Calculated properties

$\mathrm{Rh_{Hf}}$ in monoclinic HfO$_{2}$ (total magnetization (μB): 1 for q = -2, 0 for q = -3, metastable minimum for q = -3) was studied in HISS (remark: this method missed its lab check), where its transition level ε(3-/2-) measured from the VBM equals 5.70 eV and its transition level ε(3-/2-) measured down from the CBM equals 0.87 eV.